DFT results

Task: estimate the r2SCAN+D3(BJ) result for the neutral vanadium vacancy (Vac_V) in V2MgCl6 (space group C2/m) (supercell size: 27 atoms, reference: pure elements) (remark: not the ground state).
Answer: defect formation energy 2.23 eV

Task: estimate the PET-OMat-S (machine-learned potential) result for the neutral Al vacancy (VAl) (site 3 of 3) in Al6Ga2Sr (space group P4/mmm) (supercell size: 36 atoms, reference: pure elements).
Answer: defect formation energy 0.70 eV

Task: estimate the MS-B86bl result for the neutral Fe vacancy (VFe) in FeRuP4 (space group P2/m) (supercell size: 24 atoms, reference: pure elements) (remark: doubtful: it includes the strain energy of another functional's geometry).
Answer: defect formation energy 4.16 eV

Task: estimate the DFT-r2SCAN result for the neutral Sn vacancy (Vac_Sn) (12-fold site) in Sn4V6Zr (space group C2/m) (supercell size: 33 atoms, reference: pure elements).
Answer: defect formation energy 3.39 eV

Task: estimate the vdW-DF2 result for a neutral Ir-on-La antisite in La3IrNi2Sn3 (space group P31m) (27-atom cell, from the pure elements) (remark: doubtful: it includes the strain energy of another functional's geometry).
Answer: defect formation energy 2.33 eV

Q: What does DFT-HSE06 give for a neutral Hf-on-Ga antisite (next to 8 Ga and 4 Hf) in HfMoGa6 (space group P4/mmm) (32-atom cell, from the pure elements) (remark: doubtful: it includes the strain energy of another functional's geometry)?
A: The defect formation energy is 1.50 eV.

Q: What does AM05 give for the neutral Ge vacancy (VGe) in PtLaMgGe2 (space group I-4m2) (supercell size: 25 atoms, reference: pure elements) (remark: doubtful: it includes the strain energy of another functional's geometry)?
A: The defect formation energy is 1.45 eV.

Task: estimate the SevenNet-l3i5 (machine-learned potential) result for a neutral Cu interstitial (Cu_i) in MoTiSeTe3 (space group P-1) (supercell size: 24 atoms, reference: pure elements) (remark: doubtful: it includes the strain energy of another functional's geometry).
Answer: defect formation energy 0.63 eV

Q: What does OFR2 give for a neutral C vacancy in Hf6C (space group P-31m) (28-atom cell, C-rich) (remark: doubtful: it includes the strain energy of another functional's geometry)?
A: The defect formation energy is 2.13 eV.

Q: What does AM05 give for the neutral Cd vacancy (VCd) (site 4 of 5) in ZnCd5S3Se3 (space group Pm) (supercell size: 24 atoms, reference: pure elements) (remark: doubtful: it includes the strain energy of another functional's geometry)?
A: The defect formation energy is 3.47 eV.

Q: What does DFT-r2SCAN give for a neutral C vacancy (site 3 of 3) in Zr2Ti3C5 (space group R-3m) (40-atom cell, from the pure elements)?
A: The defect formation energy is 1.13 eV.

Task: estimate the GAM result for the neutral Pd vacancy (VPd) (site 1 of 2) in SnPd6Ba2Sb (space group C2/m) (supercell size: 30 atoms, reference: pure elements) (remark: doubtful: it includes the strain energy of another functional's geometry).
Answer: defect formation energy 0.48 eV